crystal	case	method	remark	result
elementary step Ta(NH)Br4* → Ta(NH)Br3* + Br* on the N-terminated (10-11) surface of ε-phase TaN	-	harmonic transition-state theory on RPBE//rev-vdW-DF2	-	base-10 logarithm of the forward reaction rate constant in s⁻¹ at 200 °C 12.1; base-10 logarithm of the forward reaction rate constant in s⁻¹ at 300 °C 12.2; base-10 logarithm of the forward reaction rate constant in s⁻¹ at 400 °C 12.2; log10 of the reverse rate constant in s⁻¹ at 300 °C, per site at unit coverages 3.2
the reaction Ir(acac)3* → Ir(CH3C(O)CC(CH3)O)(acac)2* + H* on Ir(111) precovered with 1.2 acac per nm²	1.61 nm² cell, acac: acetylacetonate	harmonic transition-state theory on optB88-vdW//rev-vdW-DF2	the same calculation in rev-vdW-DF2 missed its lab check on clean surfaces' barriers; may be too fast, as any rise to the separated fragments isn't counted	base-10 logarithm of the forward reaction rate constant in s⁻¹ at 200 °C 10.9; base-10 logarithm of the forward reaction rate constant in s⁻¹ at 300 °C 11.4; base-10 logarithm of the forward reaction rate constant in s⁻¹ at 400 °C 11.7
Mo(CH2CHCH2)(CO)2* → Mo(CH2CHCH2)(CO)* + CO* on Mo(110)	-	harmonic transition-state theory on r2SCAN+rVV10//rev-vdW-DF2	the same calculation in rev-vdW-DF2 missed its lab check on barriers	base-10 logarithm of the forward reaction rate constant in s⁻¹ at 200 °C 9.3; base-10 logarithm of the forward reaction rate constant in s⁻¹ at 300 °C 10.1; base-10 logarithm of the forward reaction rate constant in s⁻¹ at 400 °C 10.6; log10 of the reverse rate constant in s⁻¹ at 300 °C, per site at unit coverages 9.8
the reaction Rh(CH3C(O)CHC(CH2)O)(acac)* → Rh(acac)* + CH3C(O)CHC(CH2)O* on Rh(111) precovered with 2.5 I per nm²	1.57 nm² cell, acac: acetylacetonate	harmonic transition-state theory on optB88-vdW//rev-vdW-DF2	the same calculation in rev-vdW-DF2 missed its lab check on clean surfaces' barriers; DFT didn't follow the whole path	base-10 logarithm of the forward reaction rate constant in s⁻¹ at 200 °C -0.4; base-10 logarithm of the forward reaction rate constant in s⁻¹ at 300 °C 2.1; base-10 logarithm of the forward reaction rate constant in s⁻¹ at 400 °C 3.9; log10 of the reverse rate constant in s⁻¹ at 300 °C, per site at unit coverages 5.3
elementary step CHNH2* + * → NH2* + CH* on tetragonal WSi2(112) with Si termination	-	harmonic transition-state theory on RPBE//rev-vdW-DF2	the surface itself rearranges	base-10 logarithm of the forward reaction rate constant in s⁻¹ at 200 °C 6.0; base-10 logarithm of the forward reaction rate constant in s⁻¹ at 300 °C 7.2; base-10 logarithm of the forward reaction rate constant in s⁻¹ at 400 °C 8.0; log10 of the reverse rate constant in s⁻¹ at 300 °C, per site at unit coverages -6.8
reaction Al(CH3CH(CH2)CH3)(CH2CHCH2)* → Al(CH3CH(CH2)CH3)* + CH2CHCH2* on Al/Ni-terminated NiAl(110)	-	harmonic transition-state theory on optB88-vdW//rev-vdW-DF2	the same calculation in rev-vdW-DF2 missed its lab check on barriers; no saddle was found on the path	base-10 logarithm of the forward reaction rate constant in s⁻¹ at 200 °C 8.1; base-10 logarithm of the forward reaction rate constant in s⁻¹ at 300 °C 9.0; base-10 logarithm of the forward reaction rate constant in s⁻¹ at 400 °C 9.6; log10 of the reverse rate constant in s⁻¹ at 300 °C, per site at unit coverages 10.5
Al(C2H5)Br2* → AlBr2* + C2H5* on Al-terminated Al3Ti(110)	-	harmonic transition-state theory on rev-vdW-DF2	this method missed its lab check on barriers	base-10 logarithm of the forward reaction rate constant in s⁻¹ at 200 °C 8.8; base-10 logarithm of the forward reaction rate constant in s⁻¹ at 300 °C 9.4; base-10 logarithm of the forward reaction rate constant in s⁻¹ at 400 °C 9.8; log10 of the reverse rate constant in s⁻¹ at 300 °C, per site at unit coverages 11.2; log10 of the reactive sticking coefficient at 300 °C 0.0
step from cyclo[C(CCH2)CHCH(O)CHCH]* and O* (initial state) to cyclo[C(CCH)CHCH(O)CHCH]* and OH* (final state) on the Ru(10-11) facet	-	harmonic transition-state theory on r2SCAN+rVV10//rev-vdW-DF2	the same calculation in rev-vdW-DF2 missed its lab check on barriers	log10 of the site-normalized forward rate constant in s⁻¹ at unit coverages, 200 °C -1.3; log10 of the site-normalized forward rate constant in s⁻¹ at unit coverages, 300 °C 1.2; log10 of the site-normalized forward rate constant in s⁻¹ at unit coverages, 400 °C 2.9; log10 of the reverse rate constant in s⁻¹ at 300 °C, per site at unit coverages 2.0